When substitutional As on the Si site neighboring substitutional Zr on the Si site in α-quartz SiO2 (charge +1, atom: O with 1 As at 1.66 Å and 1 Zr at 2.02 Å, 1.7 Å from the defect) is calculated with DFT (r2SCAN), the net Bader charge on O in the ground state is -1.18 e and the change in O Bader charge relative to the perfect crystal is 0.44 e.

When a surface O atom (bonded to H and Hf, and to Si of the adsorbate; 0.6 Å above the adsorbate-free surface's top heavy atom) beside reacted SiMe3Cl (split into C3H9Si (on O) and Cl (on Hf)) on hydroxylated (-111) surface of monoclinic HfO2 with 2.3 terminal and 2.3 bridging OH groups per nm² (coverage 0.76 × 10¹⁴ cm⁻²) is calculated with r2SCAN on r2SCAN+rVV10 geometries (remark: other products may be lower), the O Bader charge (ground state) is -1.45 e and the Bader charge of O with the core hole (hole charge included) is -0.91 e.